According to r2SCAN, Sr2Au4Al3Ge [P-4m2] has an imaginary part of the dielectric constant due to interband transitions at 0.5 eV of 60, an imaginary part of the dielectric constant due to interband transitions at 0.75 eV of 75, an imaginary part of the dielectric constant due to interband transitions at 1 eV of 47, an imaginary part of the dielectric constant due to interband transitions at 1.25 eV of 35, an imaginary part of the dielectric constant due to interband transitions at 1.5 eV of 25 and an imaginary part of the dielectric constant due to interband transitions at 2 eV of 14.

At the r2SCAN level, Mg2CuAu8 [Immm] shows an imaginary part of the dielectric constant due to interband transitions at 3 eV of 6.9 and an imaginary part of the dielectric constant due to interband transitions at 5 eV of 4.3.

At the r2SCAN level, Ti2Ni9Al [P4/mmm] shows an imaginary part of the dielectric constant due to interband transitions at 0.5 eV of 30, an imaginary part of the dielectric constant due to interband transitions at 0.75 eV of 27, an imaginary part of the dielectric constant due to interband transitions at 1 eV of 35, an imaginary part of the dielectric constant due to interband transitions at 1.25 eV of 51, an imaginary part of the dielectric constant due to interband transitions at 1.5 eV of 61 and an imaginary part of the dielectric constant due to interband transitions at 2 eV of 38.

At the r2SCAN level, HoCuPb [P63mc] shows an imaginary part of the dielectric constant due to interband transitions at 3 eV of 13 and an imaginary part of the dielectric constant due to interband transitions at 5 eV of 9.6.

According to r2SCAN+rVV10, Sc6SnSb5 [C2/m] has an imaginary part of the dielectric constant due to interband transitions at 0.5 eV of 33, an imaginary part of the dielectric constant due to interband transitions at 0.75 eV of 23, an imaginary part of the dielectric constant due to interband transitions at 1 eV of 16, an imaginary part of the dielectric constant due to interband transitions at 1.25 eV of 14, an imaginary part of the dielectric constant due to interband transitions at 1.5 eV of 14 and an imaginary part of the dielectric constant due to interband transitions at 2 eV of 14.

At the r2SCAN level, PtAu2Sn3 [R-3c] shows an imaginary part of the dielectric constant due to interband transitions at 0.5 eV of 55, an imaginary part of the dielectric constant due to interband transitions at 0.75 eV of 48, an imaginary part of the dielectric constant due to interband transitions at 1 eV of 46, an imaginary part of the dielectric constant due to interband transitions at 1.25 eV of 39, an imaginary part of the dielectric constant due to interband transitions at 1.5 eV of 32 and an imaginary part of the dielectric constant due to interband transitions at 2 eV of 25.

According to r2SCAN+rVV10, SnSbTe4 [C2/m] has an imaginary part of the dielectric constant due to interband transitions at 0.5 eV of 54, an imaginary part of the dielectric constant due to interband transitions at 0.75 eV of 56, an imaginary part of the dielectric constant due to interband transitions at 1 eV of 36, an imaginary part of the dielectric constant due to interband transitions at 1.25 eV of 32, an imaginary part of the dielectric constant due to interband transitions at 1.5 eV of 20 and an imaginary part of the dielectric constant due to interband transitions at 2 eV of 13.

According to r2SCAN, LaAgIn6 [Cmmm] has an imaginary part of the dielectric constant due to interband transitions at 0.5 eV of 129, an imaginary part of the dielectric constant due to interband transitions at 0.75 eV of 101, an imaginary part of the dielectric constant due to interband transitions at 1 eV of 66, an imaginary part of the dielectric constant due to interband transitions at 1.25 eV of 46, an imaginary part of the dielectric constant due to interband transitions at 1.5 eV of 44 and an imaginary part of the dielectric constant due to interband transitions at 2 eV of 21.

At the r2SCAN level, SrAlSi [I4_1md] shows an imaginary part of the dielectric constant due to interband transitions at 0.5 eV of 15, an imaginary part of the dielectric constant due to interband transitions at 0.75 eV of 6.7, an imaginary part of the dielectric constant due to interband transitions at 1 eV of 12, an imaginary part of the dielectric constant due to interband transitions at 1.25 eV of 14, an imaginary part of the dielectric constant due to interband transitions at 1.5 eV of 12 and an imaginary part of the dielectric constant due to interband transitions at 2 eV of 10.

At the r2SCAN+rVV10 level, La6SbAs2Se3 [C2/m] shows an imaginary part of the dielectric constant due to interband transitions at 0.5 eV of 7.0, an imaginary part of the dielectric constant due to interband transitions at 0.75 eV of 1.9, an imaginary part of the dielectric constant due to interband transitions at 1 eV of 0.78, an imaginary part of the dielectric constant due to interband transitions at 1.25 eV of 0.49, an imaginary part of the dielectric constant due to interband transitions at 1.5 eV of 0.43 and an imaginary part of the dielectric constant due to interband transitions at 2 eV of 2.6.

According to r2SCAN, RhPd3Sn4 [Pm] has an imaginary part of the dielectric constant due to interband transitions at 3 eV of 15 and an imaginary part of the dielectric constant due to interband transitions at 5 eV of 8.5.

According to r2SCAN, Y2PdS [Cmcm] has an imaginary part of the dielectric constant due to interband transitions at 0.5 eV of 43, an imaginary part of the dielectric constant due to interband transitions at 0.75 eV of 32, an imaginary part of the dielectric constant due to interband transitions at 1 eV of 18, an imaginary part of the dielectric constant due to interband transitions at 1.25 eV of 11, an imaginary part of the dielectric constant due to interband transitions at 1.5 eV of 11 and an imaginary part of the dielectric constant due to interband transitions at 2 eV of 12.

At the r2SCAN level, Ti3InN [C2/m] shows an imaginary part of the dielectric constant due to interband transitions at 0.5 eV of 51, an imaginary part of the dielectric constant due to interband transitions at 0.75 eV of 44, an imaginary part of the dielectric constant due to interband transitions at 1 eV of 34, an imaginary part of the dielectric constant due to interband transitions at 1.25 eV of 29, an imaginary part of the dielectric constant due to interband transitions at 1.5 eV of 25 and an imaginary part of the dielectric constant due to interband transitions at 2 eV of 21.

At the r2SCAN level, La3Pt2Al4 [C2/m] shows an imaginary part of the dielectric constant due to interband transitions at 3 eV of 9.1 and an imaginary part of the dielectric constant due to interband transitions at 5 eV of 7.4.

According to r2SCAN, Nb11W [Immm] has an imaginary part of the dielectric constant due to interband transitions at 0.5 eV of 71, an imaginary part of the dielectric constant due to interband transitions at 0.75 eV of 19, an imaginary part of the dielectric constant due to interband transitions at 1 eV of 12, an imaginary part of the dielectric constant due to interband transitions at 1.25 eV of 13, an imaginary part of the dielectric constant due to interband transitions at 1.5 eV of 15 and an imaginary part of the dielectric constant due to interband transitions at 2 eV of 20.

According to r2SCAN, YMnAl5 [P4/mmm] has an imaginary part of the dielectric constant due to interband transitions at 0.5 eV of 46, an imaginary part of the dielectric constant due to interband transitions at 0.75 eV of 53, an imaginary part of the dielectric constant due to interband transitions at 1 eV of 39, an imaginary part of the dielectric constant due to interband transitions at 1.25 eV of 32, an imaginary part of the dielectric constant due to interband transitions at 1.5 eV of 29 and an imaginary part of the dielectric constant due to interband transitions at 2 eV of 22.

According to r2SCAN, Co2PtSi4 [R-3m] has an imaginary part of the dielectric constant due to interband transitions at 3 eV of 9.9 and an imaginary part of the dielectric constant due to interband transitions at 5 eV of 12.

At the r2SCAN level, La3Pd7P4 [C2/m] shows an imaginary part of the dielectric constant due to interband transitions at 0.5 eV of 35, an imaginary part of the dielectric constant due to interband transitions at 0.75 eV of 24, an imaginary part of the dielectric constant due to interband transitions at 1 eV of 24, an imaginary part of the dielectric constant due to interband transitions at 1.25 eV of 18, an imaginary part of the dielectric constant due to interband transitions at 1.5 eV of 16 and an imaginary part of the dielectric constant due to interband transitions at 2 eV of 17.

According to r2SCAN+rVV10, K2Sc2Sb2O [I4/mmm] has an imaginary part of the dielectric constant due to interband transitions at 3 eV of 7.2 and an imaginary part of the dielectric constant due to interband transitions at 5 eV of 3.9.

At the r2SCAN level, Mg5Hf3 [P4/mmm] shows an imaginary part of the dielectric constant due to interband transitions at 0.5 eV of 62, an imaginary part of the dielectric constant due to interband transitions at 0.75 eV of 54, an imaginary part of the dielectric constant due to interband transitions at 1 eV of 66, an imaginary part of the dielectric constant due to interband transitions at 1.25 eV of 78, an imaginary part of the dielectric constant due to interband transitions at 1.5 eV of 57 and an imaginary part of the dielectric constant due to interband transitions at 2 eV of 19.

According to r2SCAN, ScTi2TaN4 [P2/m] has an imaginary part of the dielectric constant due to interband transitions at 0.5 eV of 98, an imaginary part of the dielectric constant due to interband transitions at 0.75 eV of 26, an imaginary part of the dielectric constant due to interband transitions at 1 eV of 12, an imaginary part of the dielectric constant due to interband transitions at 1.25 eV of 6.6, an imaginary part of the dielectric constant due to interband transitions at 1.5 eV of 4.1 and an imaginary part of the dielectric constant due to interband transitions at 2 eV of 2.6.

According to r2SCAN, Ba2MgAu4In3 [P-4m2] has an imaginary part of the dielectric constant due to interband transitions at 0.5 eV of 48, an imaginary part of the dielectric constant due to interband transitions at 0.75 eV of 34, an imaginary part of the dielectric constant due to interband transitions at 1 eV of 31, an imaginary part of the dielectric constant due to interband transitions at 1.25 eV of 27, an imaginary part of the dielectric constant due to interband transitions at 1.5 eV of 24 and an imaginary part of the dielectric constant due to interband transitions at 2 eV of 17.

According to r2SCAN, LaAg2Ga2 [P4/nmm] has an imaginary part of the dielectric constant due to interband transitions at 3 eV of 8.5 and an imaginary part of the dielectric constant due to interband transitions at 5 eV of 7.4.

According to r2SCAN, Ni2AuGa [P4/mmm] has an imaginary part of the dielectric constant due to interband transitions at 3 eV of 12 and an imaginary part of the dielectric constant due to interband transitions at 5 eV of 8.2.

At the r2SCAN level, Ti2GeH [I4/mcm] shows an imaginary part of the dielectric constant due to interband transitions at 0.5 eV of 26, an imaginary part of the dielectric constant due to interband transitions at 0.75 eV of 25, an imaginary part of the dielectric constant due to interband transitions at 1 eV of 23, an imaginary part of the dielectric constant due to interband transitions at 1.25 eV of 25, an imaginary part of the dielectric constant due to interband transitions at 1.5 eV of 24 and an imaginary part of the dielectric constant due to interband transitions at 2 eV of 19.

According to r2SCAN, YbOs2P2 [I4/mmm] has an imaginary part of the dielectric constant due to interband transitions at 0.5 eV of 28, an imaginary part of the dielectric constant due to interband transitions at 0.75 eV of 39, an imaginary part of the dielectric constant due to interband transitions at 1 eV of 27, an imaginary part of the dielectric constant due to interband transitions at 1.25 eV of 18, an imaginary part of the dielectric constant due to interband transitions at 1.5 eV of 16 and an imaginary part of the dielectric constant due to interband transitions at 2 eV of 11.

According to r2SCAN, SrTcMnP2 [I-4m2] has an imaginary part of the dielectric constant due to interband transitions at 3 eV of 8.2 and an imaginary part of the dielectric constant due to interband transitions at 5 eV of 7.6.

At the r2SCAN level, YAgIn3 [I4mm] shows an imaginary part of the dielectric constant due to interband transitions at 3 eV of 18 and an imaginary part of the dielectric constant due to interband transitions at 5 eV of 3.8.

According to r2SCAN, Y3Ni2Ge3 [Cmcm] has an imaginary part of the dielectric constant due to interband transitions at 3 eV of 14 and an imaginary part of the dielectric constant due to interband transitions at 5 eV of 9.7.

According to r2SCAN, Y4Ni2C5 [Pmm2] has an imaginary part of the dielectric constant due to interband transitions at 3 eV of 8.9 and an imaginary part of the dielectric constant due to interband transitions at 5 eV of 5.3.

At the r2SCAN level, LiNi3Si [Cmcm] shows an imaginary part of the dielectric constant due to interband transitions at 0.5 eV of 87, an imaginary part of the dielectric constant due to interband transitions at 0.75 eV of 37, an imaginary part of the dielectric constant due to interband transitions at 1 eV of 23, an imaginary part of the dielectric constant due to interband transitions at 1.25 eV of 19, an imaginary part of the dielectric constant due to interband transitions at 1.5 eV of 17 and an imaginary part of the dielectric constant due to interband transitions at 2 eV of 15.

At the r2SCAN level, CaNi2Zn2 [I4/mmm] shows an imaginary part of the dielectric constant due to interband transitions at 0.5 eV of 74, an imaginary part of the dielectric constant due to interband transitions at 0.75 eV of 69, an imaginary part of the dielectric constant due to interband transitions at 1 eV of 45, an imaginary part of the dielectric constant due to interband transitions at 1.25 eV of 34, an imaginary part of the dielectric constant due to interband transitions at 1.5 eV of 22 and an imaginary part of the dielectric constant due to interband transitions at 2 eV of 13.